First-principles data

- aluminum arsenide, Al_As defect, net spin 1 μB at charge -1 and 0 μB at charge -2: DD-r2SCAN (remark: the carrier changes its orbital on the way; from an extrapolated curve; such barriers missed their lab check, and real ones can be far lower) classical hole trapping barrier from configuration-coordinate potential energy curves, defect charge -2 before capture 1.71 eV
- C-type lanthanum oxide, Sb_La defect, on the 8a site with 6 O neighbours at a mean 2.45 Å: r2SCAN meta-GGA nearest-neighbor Sb-O distance (charge state +2) 2.05 Å, Sb displacement from the ideal lattice site, charge state +2 0.01 Å, nearest-neighbor Sb-O distance (charge state 0) 2.05 Å, Sb displacement from the ideal lattice site, charge state 0 0.32 Å, nearest-neighbor Sb-O distance (charge state -2) 2.28 Å, Sb displacement from the ideal lattice site, charge state -2 0.90 Å
- reaction intermediate of NbHF4 + BH3 → NbH2F3 + BH2F (ligand exchange, gas phase), singlet, with both the old and the new bonds: ωB97M-V//ωB97X-D3(BJ) (remark: not checked against measurements) H(298 K) − ΣH(free reactants, 298 K) -64.9 kJ/mol
- clean Mo(110), band of the W-F stretch of F bonded to W (one mode per cell) at the reacting site after the step WF6 → WF5* + F*, 1.1 nm² cell: rev-vdW-DF2 (remark: not checked against measurements; the product may have lower forms) infrared band strength per cell for out-of-plane polarisation 110 km/mol
- cubic tantalum [Im-3m, cubic], Rh diffusion via vacancies, on Ta's site, paired with a vacancy of Ta: r2SCAN meta-GGA (remark: this method missed its lab check on differences between solutes) diffusion activation energy at the equilibrium vacancy concentration 4.67 eV, Q at fixed vacancy concentration 1.50 eV
- vacancy on the Si site near the interface of SiO2 on the polar faces of 4H-polytype SiC, model 3, 5.8 Å into the 4H-SiC from interface 1, the Si face, (0001), of 4H-SiC against SiO2, at a site bonded to 4 C: r2SCAN meta-GGA (remark: one site in one model; one charge is only metastable; the same calculation in HSE06 missed its lab check) Fermi level above the 4H-SiC VBM at which charge states -3 and -4 have equal formation energy 3.03 eV
- HfO2 on (0001) GaN, N atom (bonded to 4 Ga at 1.91 to 2.00 Å; 2.0 Å from the defect's centre; 1.5 Å into the GaN from the interface at the Ga face (0001) of GaN) at a Ga dangling bond (backed by three N) (charge 0; spin moment 1 μB; 0.7 Å into the GaN from the interface at the Ga face (0001) of GaN) in a stack: HSE06 ΔSCF (remark: atoms' shifts narrowly missed their lab check; one small model of the interface; the mean of any spin-split line) ΔE_B(N 1s) with respect to the mean E_B inside the GaN without the defect -0.06 eV
- rhombohedral perovskite lanthanum aluminate, Rh_La defect: DD-RSH-CAM (remark: less sure for a partly filled d or f shell; r2SCAN misplaces the host's 4f levels; the host's gap may be too wide) E(-1/-2) - E_VBM 3.70 eV, E_CBM - E(-1/-2) 2.72 eV
- interstitial H near the SiO2/Al0.25Ga0.75N interfaces on both polar faces, 3.6 Å into the amorphous SiO2 from interface 1, the metal face, (0001), of Al0.25Ga0.75N against SiO2, bonded to 1 O at charge +1, bonded to 1 Si at charge -1: r2SCAN meta-GGA (remark: one site in one model; shallow levels aren't counted; the defect moves or rebonds away from this site; its depth differs with its charge) equilibrium trap charge state with the Fermi level at E_v of Al0.25Ga0.75N 1 e, q(E_F = E_CBM), Al0.25Ga0.75N -1 e
- elementary step CH3N(C)CH2CNC* + * → CH3N(C)CHCNC* + H* on Co(0001): r2SCAN+rVV10//rev-vdW-DF2 (remark: not checked against measurements; its magnetic state may differ from rev-vdW-DF2's) ΔE_rxn (species adsorbed separately) -0.35 eV
- reaction Al(CH3)2* + ZrCl4* → Al(CH3)2Cl* + ZrCl3* on Al-terminated D023-ZrAl3(110): harmonic transition-state theory on optB88-vdW//rev-vdW-DF2 (remark: the same calculation in rev-vdW-DF2 missed its lab check on barriers) log₁₀(k_1/s⁻¹), forward step, per site with θ = 1 for each adsorbed reactant, T = 200 °C 4.0, log₁₀(k_1/s⁻¹), forward step, per site with θ = 1 for each adsorbed reactant, T = 300 °C 5.5, log₁₀(k_1/s⁻¹), forward step, per site with θ = 1 for each adsorbed reactant, T = 400 °C 6.5, log10 of the backward rate constant in site⁻¹ s⁻¹ at 300 °C and unit coverages 9.0
- clean Rh(111), band of the symmetric C-H stretch of CH3 bonded to C (the lower in wavenumber of 2 such; one mode per cell) at the reacting site after the step ZnEt2 → ZnEt* + Et*, 1.0 nm² cell: DFT (PBEsol) (remark: the product may have lower forms) average bond length for the stretching mode 1.137 Å
- self-trapped holes (a peroxide at charge +2) in amorphous In-Ga-Zn oxide (In:Ga:Zn = 1:1:2), on atoms within a few Å of an O site at the top of the valence band, originally bonded to Zn at 1.95 Å, Zn at 2.02 Å, In at 2.12 Å, In at 2.35 Å: HISS (remark: a learned potential made the glass; not checked against measurements, and a related check on crystals missed; one site in one model) E_CBM - E(+2/0) 2.08 eV, E(+2/0) - E_VBM 1.43 eV
- amorphous ternary oxide containing indium and gallium in a mole ratio of 1 to 1, O atom (bonded to 2 In and 1 Ga; to 3 In and 1 Ga without the defect; 3.72 Å from the defect) at interstitial H (charge +1; as a hydroxyl; nearest metals In at 2.5 Å, In at 2.6 Å, In at 2.7 Å, Ga at 2.8 Å and Ga at 2.8 Å): LAK on r2SCAN geometries (remark: such values missed their lab check; a learned potential made the glass; includes a lasting rearrangement of the glass) ¹⁷O C_Q 2.64 MHz
- the aqueous conversion of [Fe(C4H5O6)(H2O)4]⁺ (octahedral, quintet, ligand bound by 1 alcohol OH and 1 carboxyl O, protonated at alcohol O, carboxyl O and coordinated alcohol O) to [Fe(C4H5O6)(H2O)5]⁺ (octahedral, quintet, ligand bound by 1 carboxyl O, protonated at alcohol O ×2 and carboxyl O), balanced by liquid water; ligand, in any protonation state: L-tartrate: ωB97M-V/SMD//B3LYP-D4 with no outer waters (remark: not checked against measurements) standard Gibbs energy change at 25 °C 5.2 kJ/mol
- 5-layer stack of H-MoTe2 in AbA BcB CaC BcB AbA stacking, sites lettered from the bottom, anions in capitals: r2SCAN+rVV10 (remark: not checked against measurements) vacuum-aligned VBM at Γ (upper-side vacuum) -4.914 eV, VBM weight on layer 1 from the bottom 3 %, VBM weight on layer 2 from the bottom 24 %, VBM weight on layer 3 from the bottom 48 %, VBM weight on layer 4 from the bottom 24 %, VBM weight on layer 5 from the bottom 3 %
- defect complex of Fe_Ga and H near the interface of amorphous SiO2 on amorphous InGaZnO4, 2.6 Å into the amorphous InGaZnO4 from interface 1: HSE06 hybrid DFT (remark: one site in one model; this method missed its lab check) isotropic hyperfine coupling constant A_iso of the 57Fe nucleus with the most spin density, charge state +1 -20.5 MHz
- silicon, C_i–Zn_Si pair, net spin 1 μB at charge +1 and 0 μB at charge 0: r2SCAN meta-GGA (remark: it has rearranged away from the named sites; the same atoms are lower as another defect; this method missed its lab check) E(+1/0) - E_VBM 0.11 eV, E_CBM - E(+1/0) 0.66 eV
- pristine GaN(10-10), Si atom (in Cl2HSi; bonded to H and 2 Cl, and to N of the surface) of reacted SiHCl3 (split into Cl2HSi (on Ga and N) and Cl (on Ga)), coverage 1.01 per nm²: r2SCAN on r2SCAN+rVV10 geometries (remark: other products may be lower) ground-state QTAIM charge of Si 2.82 e, Q_Bader of Si (final state, incl. core-hole charge) 2.26 e, change in adsorbate Bader electron population from the ground state to the core-hole state (overestimates electron transfer) 0.45
- gas-phase ion-pair formation e⁻ + Mg(iPr)2 → Mg(iPr)⁻ + iPr⁺ + e⁻: ωB97M-V//ωB97X-D3(BJ) (remark: not checked against measurements) thermochemical reaction threshold ΔE(0 K) 8.44 eV
- α-cristobalite SiO2(101) surface with 4.9 single silanol groups per nm², band of the O-H stretch of hydrogen-bonded OH bonded to Si (the higher in wavenumber of 2 such; one mode per cell) at the reacting site after the step Sn-O-H* + HfCl4 → Sn-O-HfCl3* + HCl (earlier: SnCl4 binds at O-H and loses Cl as HCl, then H2O replaces the grafted group's Cl with OH, releasing HCl (three times)), 1.6 nm² cell: r2SCAN+rVV10 (remark: such values missed their lab check in r2SCAN+rVV10; the product may have lower forms) harmonic vibrational frequency 3672 cm^-1, harmonic frequency of the deuterated isotopologue (D replacing H) 2674 cm^-1
- Al(CH3)2Cl* dissociation to Al(CH3)2* + Cl* on the (100) face of Al-terminated RuAl carrying 6.5 CH3 per nm², 1.07 nm² cell: harmonic transition-state theory on r2SCAN+rVV10//rev-vdW-DF2 (remark: the same calculation in rev-vdW-DF2 missed its lab check on clean surfaces' barriers; an adsorbed state may be short-lived; the saddle has no imaginary mode on a rigid slab; the layer rearranges into a higher form than its reference, and a lower one may exist; may be too fast, as any rise to the separated fragments isn't counted) log10 of the rate constant of the forward reaction in s⁻¹ at 200 °C -0.6, log10 of the rate constant of the forward reaction in s⁻¹ at 300 °C 1.1, log10 of the rate constant of the forward reaction in s⁻¹ at 400 °C 2.3
- an O dangling bond (backed by one Si) with added H near the interface of amorphous SiO2 on monolayer MoS2, 2.4 Å into the amorphous SiO2 from interface 2: r2SCAN+rVV10 (remark: one site in one model; this method missed its lab check) O-H bond distance, charge state 0 0.960 Å, harmonic O-H stretch wavenumber, charge state 0 3864 cm^-1, O-H stretching-mode wavenumber including anharmonicity, charge state 0 3702 cm^-1, harmonic O-D stretch wavenumber at charge state 0 2813 cm^-1, anharmonic O–D stretching-mode wavenumber (q = 0) 2726 cm^-1
- argutite (germanium dioxide), N_O–F_O pair, charge +1, spin 1/2, about C2v symmetry, nucleus: O with 3 Ge at 1.88 to 1.91 Å, 3.18 Å from the atom with the most spin, mean of 2 alike: HSE06 hybrid DFT ¹⁷O HFC principal value A_ii (lowest in magnitude) -1.02 MHz, oxygen-17 hyperfine interaction tensor eigenvalue with the middle absolute value 1.15 MHz, ¹⁷O A-tensor eigenvalue of largest magnitude 1.18 MHz, A_iso^core(¹⁷O) 0.31 MHz